DFT results

| Crystal | Symmetry | System | Functional | Remark | Result |
|---|---|---|---|---|---|
| zinc-blende CdSe | F4̄3m | substitutional indium impurity at the cadmium site (In_Cd), 1 in 16 | HSEsol | - | calculated E_LUMO − E_HOMO 0.000 eV; largest atomic spin magnetic moment 0.060 Bohr magnetons |
| alpha-quartz GeO₂ | P3₂21 | neutral germanium monovacancy (V_Ge), 27-atom cell | HSE06@PBE | - | calculated E_LUMO − E_HOMO 2.113 eV; net spin magnetic moment per cell 4 Bohr magnetons; largest atomic spin magnetic moment 0.615 Bohr magnetons |
| B₆P | R3̄m | neutral phosphorus monovacancy (V_P), 28-atom cell | HSE06@PBE | - | calculated E_LUMO − E_HOMO 0.627 eV; net spin magnetic moment per cell 1 Bohr magnetons; largest atomic spin magnetic moment 0.239 Bohr magnetons |
| In₃GaSe₄ | P3m1 | substitutional tin impurity at the gallium site (Sn_Ga), 1 in 4 | r2SCAN | doubtful: the moment doesn't fit the electron count, so bands are partly filled on this k-mesh | calculated E_LUMO − E_HOMO 0.000 eV |
| InGa₃Sb₄ | P4̄m2 | neutral gallium on the indium site (Ga_In), 32-atom cell | revPBE+D3(BJ) | - | calculated E_LUMO − E_HOMO 0.000 eV |
| SiGe | R3m | substitutional carbon impurity at the germanium site (C_Ge) (next to 1 Ge and 3 Si), 6.25% C | optB88-vdW | - | calculated E_LUMO − E_HOMO 0.000 eV |
| Sb₄SeTe₅ | P1̄ | - | r2SCAN+D3(BJ) | - | calculated E_LUMO − E_HOMO 0.068 eV |
| Hg2SeTe | R3m | neutral Te vacancy, 28-atom cell | PBEsol | - | calculated E_LUMO − E_HOMO 0.108 eV; calculated maximum bandgap in the neighbourhood of the Fermi energy 0.355 eV |
| YSc2AlN4 | P2/m | Zr substituting for Y, 1 in 4 | PBE | - | calculated E_LUMO − E_HOMO 0.000 eV |
| YSc₄N₅ | R3̄m | substitutional carbon impurity at the nitrogen site (C_N) (site 2 of 3), 20% C | LDA | - | calculated E_LUMO − E_HOMO 0.000 eV |
| PdTe₂ | Pa3̄ | neutral tellurium self-interstitial (Teᵢ), 24-atom cell | LDA | - | calculated E_LUMO − E_HOMO 0.000 eV |
| antiperovskite Ca₃PbO | Pm3̄m | substitutional manganese impurity at the lead site (Mn_Pb), 1 in 8 | AM05+U | doubtful: the moment doesn't fit the electron count, so bands are partly filled on this k-mesh | calculated E_LUMO − E_HOMO 0.000 eV |
| W₃MoS₇Se | P3m1 | neutral molybdenum monovacancy (V_Mo), 48-atom cell | PBE+D3(BJ) | doubtful: the moment doesn't fit the electron count, so bands are partly filled on this k-mesh | calculated E_LUMO − E_HOMO 0.000 eV |
| BiIn2SbTe6 | - | sheet | PBEsol+D3(BJ) | - | calculated E_LUMO − E_HOMO 0.063 eV |
| SrPbTi₂O₆ | Pmm2 | substitutional nitrogen impurity at the oxygen site (N_O) (site 2 of 4), 8.33% N | HSEsol | - | calculated E_LUMO − E_HOMO 1.242 eV; net spin magnetic moment per cell 1 Bohr magnetons; largest atomic spin magnetic moment 0.504 Bohr magnetons |
| WO₃ | P4̄2₁m | substitutional nitrogen impurity at the oxygen site (N_O) (next to 1 W), 8.33% N | PBE | - | calculated E_LUMO − E_HOMO 0.070 eV |